DFT results

According to HSE06 (partly with r2SCAN force constants) + T-matrix and Boltzmann transport, P_O in monoclinic hafnia (threefold O site, charge +1, P relaxed off the site, like an interstitial beside a vacancy, no free-carrier scattering, 1e20 defects/cm³, averaged over directions) (remark: the same calculation in r2SCAN missed its lab check on dopants that give free carriers; the defect's scattering is probably a little low; the host's anharmonic force constants fit less well than usual) has a lattice thermal conductivity (LTC) at T = 200 K of 14.5 W/(m·K), a lattice thermal conductivity (LTC) at T = 400 K of 7.92 W/(m·K) and a lattice thermal conductivity (LTC) at T = 600 K of 5.64 W/(m·K).

At the PBEsol (partly with r2SCAN force constants) + T-matrix and Boltzmann transport level, As_O in indium gallium zinc oxide (R3m, rhombohedral) (ordered model, (1 Ga + 3 Zn)-coordinated O site, neutral, 1 unpaired electron, 1e20 defects/cm³, averaged over directions) (remark: the same calculation in r2SCAN missed its lab check; leaves out scattering by the defect's spin or reorientation; the real, disordered material conducts heat much less well) shows a lattice thermal conductivity (LTC) at T = 200 K of 19.3 W/(m·K), a lattice thermal conductivity (LTC) at T = 400 K of 10.2 W/(m·K) and a lattice thermal conductivity (LTC) at T = 600 K of 7.21 W/(m·K).

At the r2SCAN + T-matrix and Boltzmann transport level, Nᵢ in 3C-silicon carbide (F4̄3m, cubic) (charge +1, 2 unpaired electrons, no free-carrier scattering, 1e20 defects/cm³) (remark: this method missed its lab check on dopants that give free carriers; the defect's scattering is probably a little low; leaves out scattering by the defect's spin or reorientation; may not be converged in the phonon mesh) shows a lattice thermal conductivity (LTC) at T = 200 K of 418 W/(m·K), a lattice thermal conductivity (LTC) at T = 400 K of 210 W/(m·K) and a lattice thermal conductivity (LTC) at T = 600 K of 144 W/(m·K).